Calculated properties

When PtCoSi (P4/nmm, no. 129) is calculated with r2SCAN, the formation energy is -0.47 eV atom⁻¹.
When Zr2GaN (P63/mmc) is calculated with r²SCAN+D3(BJ)-ATM, the calculated band gap E_g is 0.00 eV.
We ran PBEsol on CePdP (P63/mmc) (remark: without LO-TO splitting) and found that its maximum zone-center phonon frequency (no LO-TO splitting) is 319 cm-1.
We ran PBEsol on PdAs2 (palladium diarsenide) (C2/c, no. 15) and found that its Θ_D (elastic) is 300.1 K.
When LiIn2SbTe2 (I-4m2, no. 119) is calculated with r2SCAN, the frequency of the lowest Γ-point optical mode (negative values denote imaginary frequencies) is 39.68 cm-1.
When Ba2SrY (Cmmm, no. 65) is calculated with r2SCAN, the formation energy is 0.17 eV atom⁻¹.
When Sr4AgAs (P2/m, no. 10) (lattice fixed to that of Ba4AgAs) is calculated with optB88-vdW+U, the D(E) averaged from about 0.2 eV below to about 0.2 eV above E_F is 0.764 states/eV per atom.
We ran HSE06 on GaAl3Sb3As (Pmm2, no. 25) ((100) in-plane biaxial strain of -0.75%) and found that its calculated E_g^dir is 1.254 eV, its strain energy is 1.247 meV per atom and its average in-plane normal stress (+ tensile, − compressive) is -0.970 GPa.